Q: What does r2SCAN meta-GGA give for P21/c HfO2 co-doped with 12.5% Al and 6.25% Ti on the cation sublattice, charge-compensated by vacancies on 3.12% of O sites (stress-free, Hf26Al4Ti2O62 SQS supercell, one configuration)?
A: The mean static permittivity (at fixed strain) is 18.0, the lowest principal static permittivity (at fixed strain) is 15.5, the middle principal static permittivity (at fixed strain) is 18.3 and the highest principal static permittivity (at fixed strain) is 20.1.

Task: estimate the harmonic transition-state theory on RPBE//rev-vdW-DF2 result for cyclo[CCCH(O)CHCHCH](ads) + O(ads) → cyclo[CCCCH(O)CHCH](ads) + OH(ads) on Mo(321).
Answer: log10 of the forward rate constant in s⁻¹ (200 °C, per site at unit coverages) -7.6, log10 of the forward rate constant in s⁻¹ (300 °C, per site at unit coverages) -4.0, log10 of the forward rate constant in s⁻¹ (400 °C, per site at unit coverages) -1.4 and log10 of the backward rate constant in s⁻¹ (300 °C, per site at unit coverages) 1.7

Task: estimate the HSE06 on r2SCAN geometries result for a Ga atom (with a share of the trapped electrons; neighbours O at 1.86, 1.94 and 1.95 Å; nearest metal Ga at 2.53 Å; 1.42 Å from the defect) at an O vacancy holding one H (charge -1; as H on metal; the missing O was bonded to 3 Ga; nearest metals Ga at 1.4 Å, Ga at 1.6 Å, Ga at 2.2 Å, Ga at 3.4 Å and Zn at 3.4 Å) in Ga-Zn-O in the amorphous phase (Ga:Zn at. ratio 2:1) (remark: such values missed their lab check; a learned potential made the glass; metals trap two of the electrons, and in HSE06 such forms are almost never as stable as charge +1).
Answer: quadrupole coupling C_Q of ⁷¹Ga -25.0 MHz and field-gradient asymmetry η 0.59

Task: estimate the PBEsol on rescaled r2SCAN geometries result for interstitial H in V2AlC (P63/mmc) (most stable site, H taken from H2 gas) (remark: not checked against measurements).
Answer: solution energy (without zero-point energy) 0.08 eV and solution energy (with zero-point energy from r2SCAN) 0.12 eV

Q: What does HSE06 hybrid DFT give for the point defect W_{C} in zinc-blende CSi (q = +2, W displaced from the lattice site after relaxation) (remark: from a small supercell, whose images affect the defect strongly)?
A: The distance from W to Si (the 3 nearest Si among the neighbors of W and of its starting site) is 2.26 Å, the stretching force constant between W and Si (the 3 nearest Si among the neighbors of W and of its starting site) is 20.1 eV/Å², the distance from W to C (the 3 nearest C among the neighbors of W and of its starting site) is 2.34 Å, the stretching force constant between W and C (the 3 nearest C among the neighbors of W and of its starting site) is 5.6 eV/Å², the distance from W to Si (the 4th nearest Si among the neighbors of W and of its starting site) is 2.68 Å and the stretching force constant between W and Si (the 4th nearest Si among the neighbors of W and of its starting site) is 4.6 eV/Å².

Task: estimate the r2SCAN+rVV10//rev-vdW-DF2 result for the surface reaction CNC(CH3)NC(ads) + O(ads) → CNC(CH2)NC(ads) + OH(ads) on Ru(0001) (remark: the same calculation in rev-vdW-DF2 missed its lab check).
Answer: activation barrier from the separately adsorbed reactants 1.42 eV

Task: estimate the r2SCAN+rVV10 result for one Ni atom on free-standing monolayer 1H-MoSe2 with O in place of one Se of the upper face (where it lands from above) (remark: this method missed its lab check).
Answer: height above the sheet's mid-plane 2.36 Å

Q: What does r2SCAN-D4//ωB97X-D3(BJ) give for dissociative ionisation of gas-phase B2Br4 by electron impact, giving BBr2⁺, neutral BBr2 and 2 outgoing electrons (parent molecule: diboron tetrabromide) (remark: not checked against measurements)?
A: The thermochemical threshold energy at 0 K is 11.21 eV.

Q: What does PBE0-D3(BJ)//ωB97X-D3(BJ) give for the gas-phase DEA reaction WF3Cl + e⁻ → WF3 + Cl⁻ (remark: not checked against measurements; a ground state's spin is unsure)?
A: The thermochemical threshold energy at 0 K is 0.19 eV.

Q: What does HSE06-D3//r2SCAN+rVV10 give for HCOOH on hydroxylated bixbyite Y2O3(111) with 3.1 bridging OH per nm² (coverage 0.52 per nm², reacted: split into CHO2 (on Y) and H (on O), 1 O-H bond opened) (remark: not checked against measurements; other products may be lower)?
A: The reactive adsorption energy from the gas (negative if exothermic) is -2.76 eV.

Q: What does optB88-vdW//rev-vdW-DF2 give for CH2CCH2* on the Mo/N-terminated β-Mo2N(001) surface (remark: the same calculation in rev-vdW-DF2 missed its lab check on binding energies)?
A: The harmonic free energy of adsorption at 10 Pa (200 °C) is -1.55 eV, the harmonic free energy of adsorption at 10 Pa (300 °C) is -1.27 eV and the harmonic free energy of adsorption at 10 Pa (400 °C) is -1.00 eV.

Task: estimate the LC-ωPBE-D3(BJ)/SMD//B3LYP-D4 with no outer waters result for the aqueous equilibrium [Si(OH)4] + C2H5NO2 ⇌ [Si(C2H4NO2)(OH)3] + H2O (ligand, in any protonation state: glycinate) (remark: not checked against measurements, and ωB97M-V/SMD's mean absolute error on binding constants is 8.1 log units).
Answer: log10 of the equilibrium constant at 25 °C -4.4

Q: What does RPBE on r2SCAN geometries give for Zn_{i} diffusion in orthorhombic titanium silicide (TiSi2) (Fddd) (c > b > a) (remark: not checked against measurements)?
A: The migration barrier (along [110]) is 0.42 eV, the migration barrier (in all three dimensions) is 0.76 eV and the solution energy at the highest saddle (against bulk Zn) is 3.26 eV.

Task: estimate the PBEsol + Boltzmann transport with a constant relaxation time result for CsCl-type AlPd (at the r2SCAN equilibrium geometry) (remark: the same calculation in r2SCAN missed its lab check on Hall coefficients for a constant mean free path).
Answer: ordinary weak-field Hall coefficient at 295 K (negative if electron-like) 0.443 ×10⁻¹⁰ m³/C

Q: What does r2SCAN meta-GGA give for an O atom (bonded to 1 Ga and 2 Zn; 2.65 Å from the defect) at interstitial H (charge +1; as a hydroxyl; nearest metals Zn at 2.4 Å, Zn at 2.5 Å, Ga at 2.6 Å, In at 2.7 Å and In at 2.8 Å) in amorphous mixed oxide of indium, gallium and zinc in the atomic proportions 4:2:3 (remark: not checked against measurements; a learned potential made the glass; without the cell's charged background, about 0.2 eV higher per unit of positive charge; with the core hole its sign may differ)?
A: The initial-state O 1s binding-energy shift (relative to its element's mean in the defect-free film) is -0.05 eV and the initial-state O 1s binding-energy shift (relative to the same atom without the defect) is 0.04 eV.

Q: What does r2SCAN meta-GGA give for Mn at the coincidence interface of Ir(111) with β-Si3N4(0001) (one solute atom per 1.60 nm², matched at 25:3 surface cells, rotated by 30°, Si3N4 strained by 3.2% and 3.2%) (remark: not checked against measurements; an idealized interface, with no sites tried inside the Si3N4)?
A: The free-surface segregation energy from a substitutional site in bulk Ir (negative if bound) (solute on the Ir fracture surface) is -0.33 eV.

Q: What does rev-vdW-DF2 give for CH2CC on the (111) surface of copper?
A: The net Bader charge on the adsorbate is -0.70 e, the work function change on adsorption (one adsorbate per 0.9 nm²) is -0.25 eV and the highest harmonic wavenumber of the adsorbate is 3071 cm-1.

Task: estimate the r2SCAN+rVV10 result for a shorted BaTiO3 FeCAP (P4mm phase, (001) orientation) with SrO-terminated SrMoO3(001) on both sides (17 cation planes thick, ending in TiO2, cubic perovskite SrMoO3 strained to fit the film, abrupt single-domain model, at the interface that the polarization points away from) (remark: not checked against measurements).
Answer: distance from the film's outermost cations to the electrode's first plane 1.94 Å, buckling of the electrode's first plane 0.14 Å, Bader charge of the nearer half of the electrode 2.07 e/nm², mean Bader charge of the film's outermost O -1.32 e and greatest height of the film's O beyond its outermost cations 0.12 Å

Q: What does r2SCAN+rVV10 on rescaled rev-vdW-DF2 geometries give for subsurface interstitial C under the Ru/Si-terminated CsCl-type RuSi(110) surface (C: 1.4 at./nm², strongest-binding site 2.15–4.3 Å deep) (remark: the same calculation in rev-vdW-DF2 missed its lab check on pure metals)?
A: The absorption energy (C taken from gaseous CH4 minus 2 H2, negative if exothermic) is 3.78 eV and the energy relative to C on the surface is 1.24 eV.

Q: What does scalar-relativistic PBE0 give for the Al–Ge pair (neutral atoms, isolated) (energies in the center-of-mass system, collision at zero impact parameter, lowest state found) (remark: not checked against measurements)?
A: The distance of closest approach (at 1 eV) is 1.802 Å, the distance of closest approach (at 3 eV) is 1.687 Å, the distance of closest approach (at 10 eV) is 1.468 Å, the distance of closest approach (at 30 eV) is 1.199 Å, the distance of closest approach (at 100 eV) is 0.905 Å and the distance of closest approach (at 300 eV) is 0.688 Å.

Task: estimate the r2SCAN meta-GGA result for an O atom (bonded to 3 In; 3.91 Å from the defect) at interstitial H (charge -1; as a hydroxyl; nearest metals Zn at 2.4 Å, Zn at 2.5 Å, In at 2.7 Å, In at 2.7 Å and In at 3.5 Å) in In-Zn-O in the amorphous phase (In:Zn at. ratio 5:1) (remark: not checked against measurements; a learned potential made the glass; it may ionize in a larger cell; metals trap two of the electrons, and in HSE06 such forms are almost never as stable as charge +1; includes a lasting rearrangement of the glass; without the cell's charged background, about 0.2 eV higher per unit of positive charge; with the core hole its sign may differ).
Answer: initial-state O 1s binding-energy shift (relative to its element's mean in the defect-free film) -0.22 eV and initial-state O 1s binding-energy shift (relative to the same atom without the defect) -0.11 eV

Q: What does r2SCAN meta-GGA give for the point defect Zn_{Hf} in monoclinic hafnium zirconium oxide (HfZrO4) (Pc) (alloy with ordered site occupancies, energetically preferred defect structure taken separately for each charge) (remark: not checked against measurements)?
A: The lowest principal value of the elastic dipole (positive if it expands the crystal) (charge -2, Fermi level at the valence band top) is -0.2 eV, the middle principal value of the elastic dipole (positive if it expands the crystal) (charge -2, Fermi level at the valence band top) is 5.2 eV and the highest principal value of the elastic dipole (positive if it expands the crystal) (charge -2, Fermi level at the valence band top) is 7.3 eV.

Q: What does DFT (PBEsol) give for the band of the scissor of SiH2 bonded to two Si (2 modes per cell) at the reacting site before the step H* + H* → H2(g) (with both atoms from the first of two neighbouring top atoms that aren't dimerised (SiH-H and SiH-H); each site atom also has an outer H) on Si(001)(2×1)-H (in-plane cell area of 2.4 nm²) (remark: not checked against measurements)?
A: The infrared intensity (per cell, field normal to the surface) is 20 km/mol.

Q: What does r2SCAN on r2SCAN+rVV10 geometries give for an O atom (bonded to Ti of the surface) of the adsorbed product of the step RuO4 → RuO3* + O* on bare TiN(100) (coverage 0.86 per nm²) (remark: may be in another magnetic state; the product may have lower forms)?
A: The Bader charge of O (ground state) is -0.92 e, the Bader charge of O (with the core hole, counting its charge) is -0.61 e and the adsorbate's gain of Bader electrons with the core hole (which overstates the charge transfer) is 0.72.

Task: estimate the rev-vdW-DF2 result for Ta((CH3)3CN)(N(CH3)2)3 adsorbed on N-terminated ε-TaN(10-11) (remark: some starts fell apart, so it may be short-lived).
Answer: zero-point energy change on adsorption 0.14 eV, net Bader charge on the adsorbate -0.34 e, work function change on adsorption (one adsorbate per 1.96 nm²) -0.60 eV and highest harmonic wavenumber of the adsorbate 3081 cm-1

Q: What does HSE06 on r2SCAN geometries give for a Zn atom (bonded to 4 O; to 5 O without the defect; 3.75 Å from the defect) at interstitial H (charge -1; as H on metal; nearest metals Zn at 1.7 Å, In at 1.9 Å, Zn at 2.8 Å, Zn at 2.9 Å and Zn at 3.2 Å) in amorphous mixed oxide of indium, gallium and zinc in the atomic proportions 1:3:6 (remark: such values missed their lab check; a learned potential made the glass; usually not the lowest form at this charge)?
A: The quadrupole coupling C_Q of ⁶⁷Zn is -17.4 MHz.

Task: estimate the HSE06 hybrid DFT result for interstitial Co in monoclinic HfO2 (P21/c) (charge 0, spin 1/2, about C1 symmetry, nucleus: Hf with 7 O at 2.06 to 2.28 Å and 1 Co at 2.71 Å, 2.71 Å from the atom with the most spin) (remark: hardly checked against measurements for such a metal; the orbital term is left out, and may be large; the isotropic part lacks core polarization).
Answer: principal ¹⁷⁷Hf hyperfine value (smallest in size) -0.31 MHz, principal ¹⁷⁷Hf hyperfine value (middle in size) -0.79 MHz and principal ¹⁷⁷Hf hyperfine value (largest in size) -13.9 MHz

Q: What does HSE06-D3//r2SCAN+rVV10 give for Hf(NMe2)4 adsorbed on bare GaAs(110) (coverage 0.74 per nm², intact) (remark: the same calculation in r2SCAN+rVV10 missed its lab check)?
A: The adsorption energy (negative if bound) is -2.26 eV.

Q: What does harmonic transition-state theory on rev-vdW-DF2 give for the decomposition CH2NH2* → CH2NH* + H* over Si-terminated PtSi(011), indexed with b < a < c (remark: this method missed its lab check on barriers)?
A: The log10 of the forward rate constant in s⁻¹ (200 °C) is 4.8, the log10 of the forward rate constant in s⁻¹ (300 °C) is 6.2, the log10 of the forward rate constant in s⁻¹ (400 °C) is 7.2 and the log10 of the backward rate constant in s⁻¹ (300 °C, per site at unit coverages) is 0.9.

Q: What does r2SCAN-D4//ωB97X-D3(BJ) give for the gas-phase reaction HfCpCl3 + Si(NH2)4 → Hf(NH2)CpCl2 + SiCl(NH2)3 (second reactant: a molecular model of an amino group; surface modeled: silicon nitride) (remark: not checked against measurements; the pair has a much lower bound form, so the molecule may stay on the site instead)?
A: The reaction enthalpy at 298 K is 42.1 kJ/mol.

Q: What does PBEsol ΔSCF on r2SCAN+rVV10 geometries give for a C atom (in C6H17N2OZr; bonded to 3 H and C; one of 2 alike) of the adsorbed product of the step O-Zr(NEtMe)3* + H2O → O-Zr(NEtMe)2(OH)* + HNEtMe (earlier: Zr(NEtMe)4 binds at O-H and loses NEtMe as HNEtMe) on hydroxylated monoclinic ZrO2(-111), with 4.5 bridging OH per nm² (coverage 0.75 per nm²) (remark: its lab check passed, but had no case like this; the product may have lower forms)?
A: The core-level C 1s binding energy (from the vacuum level of the adsorbate-free surface, calibrated to one measured line) is 289.77 eV.

Task: estimate the PBE0-D3(BJ)//ωB97X-D3(BJ) result for the gas-phase dissociative electron attachment e⁻ + SiHBrI → SiHI⁻ + Br (remark: not checked against measurements).
Answer: thermochemical threshold energy at 0 K 1.24 eV